DFT results

formula	symmetry	system	functional	net magnetic moment μ [μ_B/atom]
HfMnAuRh	F-43m	on the lattice of HfMnRuRh	r²SCAN	1.15
MgDy2Co2	Immm	at 1.5 GPa	GGA-PBEsol	1.97